GaAl5N6 (No. 156), point defect V_N^× (site 6 of 6), 48-atom cell, from the pure elements
functional: PET-OMat-S+D3(BJ) (machine-learned potential)
formation energy E_f: 4.78 eV

Cs2SnZn2Te4 (P-1), neutral Zn vacancy, 27-atom cell, from the pure elements
functional: WC
remark: doubtful: it includes the strain energy of another functional's geometry
formation energy E_f: 1.05 eV

CaY2SnN (No. 123), point defect Y_Ca^×, 30-atom cell, from the pure elements
functional: LDA
remark: doubtful: it includes the strain energy of another functional's geometry
formation energy E_f: -0.15 eV

RuCoCu2Al6 (No. 156), point defect V_Al^× (site 4 of 6), 40-atom cell, from the pure elements
functional: r²SCAN+SOC
formation energy E_f: 3.11 eV

Sr2MgPd4Si3 (P-4m2), neutral Si-on-Pd antisite (site 1 of 3), 40-atom cell, from the pure elements
functional: HSE06
remark: doubtful: it includes the strain energy of another functional's geometry
formation energy E_f: 0.92 eV

K3Cu3As2 (No. 166), point defect V_Cu^×, 32-atom cell, from the pure elements
functional: r2SCAN
formation energy E_f: 0.84 eV

RuCo3Ge3Si (R3), neutral Ge-on-Ru antisite, 32-atom cell, from the pure elements
functional: rVV10
remark: doubtful: it includes the strain energy of another functional's geometry
formation energy E_f: 3.36 eV

W2MoN3 (No. 5), point defect W_Mo^×, 36-atom cell, from the pure elements
functional: PBEsol
formation energy E_f: 0.51 eV

Ca2Au4AgGa3 (No. 115), point defect Ga_i^×, 30-atom cell, from the pure elements
functional: PBEsol
formation energy E_f: 0.75 eV

K3ZrTa2O9 (P-3m1), neutral O interstitial, 45-atom cell, from the pure elements
functional: PBEsol
formation energy E_f: 1.18 eV

BeCdSe2 (No. 115), point defect Be_i^×, 32-atom cell, from the pure elements
functional: PBEsol
formation energy E_f: 2.39 eV

Ga2Al5PAs6 (No. 8), point defect Ga_Al^× (site 5 of 5), 28-atom cell, from the pure elements
functional: r²SCAN+D4
formation energy E_f: 0.34 eV